Simulation summary

1. subsurface N interstitial in RuAl(110) (Al/Ru termination), energetically most favourable site up to 2.15 Å into the slab, at 1.3 N atoms per square nanometre: BEEF-vdW on rescaled rev-vdW-DF2 geometries (remark: the same calculation in rev-vdW-DF2 missed its lab check on pure metals) energy change on absorbing one nitrogen atom from NH3 gas, leaving 3/2 H2 in the gas phase (negative if energy is released) 1.50 eV, ΔE vs. N(ads) 1.38 eV
2. lattice diffusion of Mn in fcc Ir: GGA-PBEsol (remark: the same calculation in r2SCAN missed its lab check) overall diffusion activation energy (migration plus any defect formation) 4.54 eV
3. hafnon (hafnium silicate), substitutional Y impurity at the Hf site next to a substitutional P impurity at the Si site (Y_Hf–P_Si), charge +1, spin 1/2, about Cs symmetry, nucleus: O with 1 Si at 1.63 Å and 2 Hf at 2.13 to 2.26 Å, 2.7 Å from the atom with the most spin, mean of 2 alike: HSE06 hybrid DFT smallest-magnitude principal value of the ¹⁷O hyperfine tensor 2.22 MHz, principal component of A(¹⁷O) with the second-largest magnitude 2.46 MHz, largest-magnitude principal value of the ¹⁷O hyperfine tensor -20.3 MHz, core-polarization contribution to the ¹⁷O isotropic hyperfine coupling constant 6.14 MHz
4. [NbO(C2H4NO2)(C2H5NO2)(OH)2] dissolved in water, distorted octahedral, singlet, ligand bound by 1 amine N and 2 carboxyl O, protonated at amine N; ligand, in any protonation state: glycinate: B3LYP-D4/C-PCM with no outer waters O–H bond length for the most positively charged H 0.970 Å, zero-point vibrational energy (ZPVE) 479.3 kJ mol⁻¹, Nb coordination number 6
5. amorphous indium-gallium oxide (1:5 In:Ga), Ga atom (bonded to 6 O; 2.66 Å from the defect) at interstitial H (charge -1; as a hydroxyl; nearest metals Ga at 2.4 Å, Ga at 2.7 Å, In at 2.7 Å, Ga at 2.8 Å and In at 3.2 Å): LAK on r2SCAN geometries (remark: such values missed their lab check; a learned potential made the glass; it may ionize in a larger cell; metals trap two of the electrons, and in HSE06 such forms are almost never as stable as charge +1) NQCC C_Q for Ga-71 30.8 MHz
6. reduced-density amorphous InGaZnO4 (ρ = 5.53 g cm⁻³), metal atom (of those within 4 Å) whose 1s level changes most at an O vacancy (charge +2): HSE06 ΔSCF on r2SCAN geometries (remark: not checked against measurements; a learned potential made the glass; some sites include a lasting rearrangement of the glass) intersite spread in the chemical shift of the Zn 2p photoelectron binding energy (1σ, restricted to the 9 sites where that atom is Zn) 0.42 eV
7. In-Ga-Zn oxide (amorphous, 10:1:1 metal atomic ratio), O atom (bonded to 4 In; 1.88 Å from the defect) at an O vacancy with one H 3.1 Å away (charge -1; as H on metal; the missing O was bonded to 4 In; the metals nearest to the vacant site are In at 1.7 Å, In at 1.9 Å, In at 2.2 Å, In at 3.1 Å and In at 3.7 Å): r2SCAN meta-GGA (remark: not checked against measurements; a learned potential made the glass; it may ionize in a larger cell; metals trap two of the electrons, and in HSE06 such forms are almost never as stable as charge +1; without the cell's charged background, about 0.2 eV higher per unit of positive charge; with the core hole its sign may differ) initial-state contribution to the O 1s binding energy shift from the average over O atoms in the defect-free film 0.08 eV, O 1s binding energy shift without final-state effects, relative to the same atom in the absence of the defect 0.35 eV
8. β-gallium oxide [C2/m], substitutional Fe impurity at the Ga site next to a substitutional Al impurity at the Ga site (Fe_Ga–Al_Ga), charge 0, spin 5/2, on the Ga site with 6 O at a mean 2.00 Å and the Ga site with 6 O at a mean 2.00 Å, about C1 symmetry, nucleus: O with 2 Ga at 1.83 to 1.95 Å and 1 Fe at 1.96 Å, 1.96 Å from the atom with the most spin: DD-PBE0 on HSE06 geometries a_iso(¹⁷O) -13.2 MHz, A_dip(¹⁷O) (A∥ = A_iso + 2A_dip) -2.55 MHz, oxygen-17 quadrupole coupling constant (QCC) 4.43 MHz, Voronoi spin population of the atom 0.133 electrons
9. hydroxylated (101) face of α-cristobalite SiO2 with 4.9 OH nm⁻² present as single silanols, band of the bend of OH bonded to Si (mixed with the Si-O stretch of OH bonded to Si; motion of the slab's own bonds; one mode per cell) at the reacting site after the step O-HfBr3* + H → O-HfBr2* + HBr (earlier: HfBr4 binds at O-H and loses Br as HBr), A_cell = 1.6 nm²: GGA-PBEsol (remark: such values missed their lab check in r2SCAN+rVV10; the product may have lower forms) harmonic wavenumber 908 cm-1
10. clean Cu(100), N atom (in H8NSi3; bonded to 3 Si, and to Cu of the surface) of reacted trisilylamine (split into H8NSi3 (on Cu) and H (on Cu)), areal coverage of 0.99 per square nanometer: RPBE ΔSCF on r2SCAN+rVV10 geometries (remark: not checked against measurements; other products may be lower) work-function-corrected N 1s binding energy shift vs. N with 3 bonded Si neighbours in SiH3(NSi2H6) vapour (Φ of the adsorbate-free surface added) -1.56 eV
11. interstitial H near the interfaces of ZrO2 over SiO2 on Si(001), 1.3 Å into the amorphous SiO2 from interface 1, the upper (001) face of Si against SiO2, bonded to 1 O at charge +1, bonded to 1 Si at charge -1: HISS (remark: one site in one model; shallow levels aren't counted; its rebonding leaves an atom further out short of a bond; its depth differs with its charge) thermodynamically stable charge state with the Fermi level at the Si valence band maximum 1 e, q(E_F = E_C), Si -1 e
12. In-Ga-Zn oxide (amorphous, 4:1:1 metal atomic ratio), O atom (bonded to 3 In and 1 Zn; 3.33 Å from the defect) at an O vacancy with one H 3.5 Å away (charge -1; as H on metal; the missing O was bonded to 2 In and 1 Ga; the metals nearest to the vacant site are In at 1.7 Å, In at 1.8 Å, In at 2.1 Å, In at 3.0 Å and In at 3.6 Å): HSE06 on r2SCAN geometries (remark: such values missed their lab check; a learned potential made the glass; it may ionize in a larger cell; metals trap two of the electrons, and in HSE06 such forms are almost never as stable as charge +1) ¹⁷O C_Q 3.39 MHz